Computed values

transition-state theory on optB88-vdW//r²SCAN+rVV10 gives the reaction O-H* + Hf(NMe2)4 → O-Hf(NMe2)3* + HNMe2 (Hf(NMe2)4 = tetrakis(dimethylamido)hafnium) at a full inhibitor layer of p-toluidine (bound by toluidine + OH* → C7H8N* + H2O; 4.2 per nm²) on amorphous HfO2 with 6.7 OH per nm² (1.19 nm² cell, gas at 10 Pa) (remark: not checked against measurements; from a constrained structure, not a true saddle; one patch of a glass that a learned potential made; the final products' energy is unknown; with estimated vibrations) a common logarithm of the net per-site reaction rate in s⁻¹ at 150 °C, competition from other reactions ignored of -66.9, a common logarithm of the net per-site reaction rate in s⁻¹ at 250 °C, competition from other reactions ignored of -55.2 and a common logarithm of the net per-site reaction rate in s⁻¹ at 350 °C, competition from other reactions ignored of -47.2. HSE06-D3(BJ)//r²SCAN+rVV10 predicts that the reaction O-[C10H23Si]* + MoCl5 → O-MoCl4* + [C10H23Si]Cl at a full inhibitor layer of (dimethylamino)dimethyl(octyl)silane (bound by SiMe2(nOct)(NMe2) + H* → SiC10H23* + C2H7N; 2.8 per nm²) on amorphous SiO2 with 4.1 OH/nm² (1.45 nm² cell) (remark: not checked against measurements; one patch of a glass that a learned potential made; the slab has a lower form) has an ETS relative to the separated reactants of 1.68 eV, an activation barrier from the adsorbed state of 2.66 eV, a reaction energy from the separated reactants to the adsorbed products of 0.58 eV and an overall energy change of reaction from isolated reactants to isolated products of 0.44 eV. rev-vdW-DF2//r²SCAN+rVV10 predicts that the reaction [C6H9]* + RuO4 → [C6H9]O2RuO2* at a full inhibitor layer of 1-hexyne (bound by BuCCH → C6H9* + ½ H2; 5.6 per nm²) on pristine TiN(100) (1.78 nm² cell) (remark: not checked against measurements; other bonds change too) has a reaction energy from the separated reactants to the adsorbed products of -5.53 eV. transition-state theory on r²SCAN+rVV10 gives the reaction Al(iBu)3 → Al(iBu)2* + iBu* (Al(iBu)3 = triisobutylaluminium) at a full inhibitor layer of (dimethylamino)trimethylsilane (bound by SiMe3(NMe2) → SiC5H14N* + ½ H2; 2.0 per nm²), less one molecule per cell, on pristine W(110) (1.48 nm² cell, gas at 10 Pa) (remark: not checked against measurements; from a constrained structure, not a true saddle; the product can fall back, so it assumes a further step that takes 1 s; with estimated vibrations) a common logarithm of the net per-site reaction rate in s⁻¹ at 150 °C, competition from other reactions ignored of 1.5, a common logarithm of the net per-site reaction rate in s⁻¹ at 250 °C, competition from other reactions ignored of 1.3 and a common logarithm of the net per-site reaction rate in s⁻¹ at 350 °C, competition from other reactions ignored of 1.0. transition-state theory on rev-vdW-DF2//r²SCAN+rVV10 predicts that the reaction C4H7O2* → C4H7O* + O* at a full inhibitor layer of butanoic acid (bound by nPrCOOH → C4H7O2* + ½ H2; 6.3 per nm²) on pristine Ru(0001) (1.57 nm² cell) (remark: r2SCAN+rVV10 missed its lab check on layers' densities and losses; the products may lie far above their lowest places; with estimated vibrations) has a log10 of the backward rate constant (s⁻¹) at 250 °C of 9.5.